Computed values

LC-ωPBE-D3(BJ)/SMD//B3LYP-D4 gives the aqueous cleavage of the Ge-Ge bond of Ge(GeH3)2(OH)-GeH3 (a cluster model of germanium) by F⁻ (3 further explicit waters, etchant at 1 mol/L, direct path with no adduct) (remark: this method missed its lab check; the change with temperature is unreliable; ωB97M-V's barriers for Ge and SiGe are far above those from measured etch rates) a lg(k/s⁻¹) per bond from Eyring theory at 80 °C and c(etchant) = 1 mol/L of -9.8.
ωB97X-D3(BJ) gives the gas-phase ligand exchange Nb(CH3O)5 + Si2H6 → NbH(CH3O)4 + CH3OSiH2SiH3 a S(products) − S(reactants) at 298 K and 1 bar of 21.2 J/(mol K) and a zero-point energy difference (products minus reactants) of 1.5 kJ mol⁻¹.
RPBE//r2SCAN+rVV10 gives the reaction Ni* + 2 Cl* + NH3(g) → Ni vacancy + NiCl(NH2)(g) + HCl(g) at a top Ni atom (originally bonded to 5 Cl) on (10-14) NiCl$_2$ (periodic surface cell, 1.44 nm² in area) (remark: r2SCAN+rVV10 missed its lab check on which materials etch) a net reaction energy per atom removed of 2.30 eV.
RPBE//rev-vdW-DF2 predicts that the reaction TiBr4(g) + 13/3 Al(CH3)3(g) + 13/2 H2(g) → Al3Ti(s) + 4/3 AlBr3(g) + 13 CH4(g) (remark: this method missed its lab check, putting depositions too far uphill) has a reaction energy from total electronic energies of -9.81 eV, a reaction free energy ΔG(T = 200 °C, p$_i$ = 1 bar for each gas) of -8.93 eV, a reaction free energy ΔG(T = 300 °C, p$_i$ = 1 bar for each gas) of -8.97 eV and a reaction free energy ΔG(T = 400 °C, p$_i$ = 1 bar for each gas) of -8.97 eV.
transition-state theory on rev-vdW-DF2//r2SCAN+rVV10 gives the reaction C5H9O2* + H2O → tBuCOOH + OH* at a full inhibitor layer of pivalic acid (bound by tBuCOOH + OH* → C5H9O2* + H2O; 2.8 per nm²) on a-SiO$_2$ slab with 4.1 surface OH per nm² (surface cell area 1.45 nm², p = 10 Pa) (remark: r2SCAN+rVV10 missed its lab check on layers' densities and losses; a higher saddle may lie on the way; one patch of a glass that a learned potential made; the loss may only thin the layer; the slab has a lower form) a log10(net TOF / s⁻¹) at 150 °C, without competing reactions of -2.8, a log10(net TOF / s⁻¹) at 250 °C, without competing reactions of -2.2, a log10(net TOF / s⁻¹) at 350 °C, without competing reactions of -1.7 and a log10(net TOF / s⁻¹) at 450 °C, without competing reactions of -1.4.
DLPNO-CCSD(T)/CBS//B3LYP-D4 plus ωB97M-V/SMD solvation gives the aqueous cleavage of the B-O bond of B(OH)2-OPO(OH)2 (a cluster model of borophosphosilicate glass) by water (pure water, 3 explicit water molecules added, via the associative pathway) (remark: this method missed its lab check; the change with temperature is unreliable) a log10 k (Eyring, per bond, k in s⁻¹, 80 °C, pure water) of 9.2 and a log10 k (Eyring, per bond, k in s⁻¹, 160 °C, pure water) of 8.2.
PBEsol ΔSCF on r2SCAN+rVV10 geometries gives a Hf atom (bonded to 4 O) of gaseous tetraisopropoxohafnium (Hf(OiPr)4) (isolated molecule) (remark: its lab check passed, but lacked some of these elements; its calibration, in a metal, may not carry over; less sure for a transition metal in a compound) a Hf 4f7/2 binding energy (referenced to the vacuum level, calibrated to one measured line) of 20.90 eV.
PBEsol gives the polar Pca2₁ phase of HfO$_2$ with 6.25 cat.% Nb and N on 3.12% of anion sites (fully relaxed, one Hf$_{30}$Nb$_2$O$_{62}$N$_2$ SQS, uniform switching through the tetragonal P4_2/nmc structure) (remark: the same calculation in r2SCAN+rVV10 missed its lab check; the tetragonal structure is distorted; real films switch at far lower fields) a homogeneous-switching coercive field from the path's steepest slope, forward of 17.4 MV/cm and a theoretical intrinsic coercivity from the steepest slope of the polarization-reversal path, backward of 19.6 MV/cm.
PBEsol gives the band of the Si-Si stretch of SiH3 bonded to Si (one mode per cell) at the reacting site after the step Si2H6(g) → Si2H5* + H* (at the two atoms of one dimer (bare Si and bare C)) on bare Si(001)-2×1 (computational cell 2.4 nm² in area) (remark: the product may have lower forms) an average bond length for the stretching mode of 2.364 Å.
r2SCAN ΔSCF on r2SCAN+rVV10 geometries predicts that an O atom (bonded to C, and to Zr of the surface) of intact adsorbed HCOOH on bare monoclinic ZrO2(-111) (coverage 0.75 per nm²) (remark: its lab check passed, but had no case like this; at best metastable, as a reacted form is lower) has an O 1s binding energy (referenced to the vacuum level of the adsorbate-free surface, calibrated to one measured line) of 536.43 eV, an O 1s core-level shift with respect to the substrate line of 1.28 eV, an initial-state term of ΔE$_B$(O 1s) relative to the substrate line of 0.11 eV and a final-state (screening) contribution to the O 1s binding energy shift from the substrate line of 1.17 eV.
PBE0-D3(BJ)/SMD//B3LYP-D4 gives the aqueous cleavage of the Si-N bond of SiF3-NHSiH3 (a cluster model of silicon nitride) by water (helped by acetic acid) (3 additional explicit water molecules, 1 M etchant, associative mechanism) (remark: this method missed its lab check; in ωB97M-V/SMD it lies below a neighboring minimum, so is no barrier from that side) a Gibbs energy ΔG of transition state 2 (transfer of hydrogen) relative to the infinitely separated reactants at 25 °C of 4.6 kJ mol⁻¹.
ωB97M-V//ωB97X-D3(BJ) gives the GaH$_2$(OH$_2$) + H⁺ + 2e⁻ channel in the electron ionization of gas-phase GaH$_3$(OH$_2$) (remark: not checked against measurements) an E$_{th}$ (thermochemical, 0 K) of 16.94 eV.
ωB97X-D3(BJ) predicts that the RhCl(CO)$_2$ + AlH(CH$_3$)$_2$ → RhH(CO)$_2$ + Al(CH$_3$)$_2$Cl TS (ligand exchange, gas phase) (spin multiplicity 1, reaction step 2/2) has an absolute frequency of the imaginary mode of 93 cm^-1, a Rh–Al distance for the extra bond between the two reactants of 2.50 Å, a Mayer bond order of the additional Rh–Al bond between the two reactants of 0.30, a Rh–C distance for the extra bond between the two reactants of 2.59 Å, a Mayer bond order of the additional Rh–C bond between the two reactants of 0.21 and a Hirshfeld charge of the first reactant fragment of -0.02 e.
DD-RSH-CAM gives the point defect $\mathrm{Fe_{Si}}$ in 4H-silicon carbide (P6$_3$mc) (2b site, CN = 4 (C), d$_{avg}$ = 1.89 Å) (remark: less sure for a partly filled d or f shell; this method missed its lab check) a (+/0) charge transition level above the VBM of 0.40 eV, a (+/0) charge transition level below the CBM of 2.94 eV, a (0/-) charge transition level above the VBM of 0.88 eV and a (0/-) charge transition level below the CBM of 2.45 eV.
dielectric-dependent range-separated hybrid r2SCAN predicts that Ru adsorbed on free-standing single-layer 2H-WSe$_2$ has a stable charge state at midgap Fermi level of 0.00 e, a highest thermodynamically stable charge state of 1 e and a lower end of the range of stable charges of -1 e.
harmonic transition-state theory on RPBE//rev-vdW-DF2 gives Mo(NH$_3$)I* decomposition to Mo(NH$_2$)I* + H* over Mo/N-terminated β-Mo$_2$N(001) a 200 °C forward rate constant, log10(k/s⁻¹) of 3.2, a 300 °C forward rate constant, log10(k/s⁻¹) of 4.6 and a 400 °C forward rate constant, log10(k/s⁻¹) of 5.7.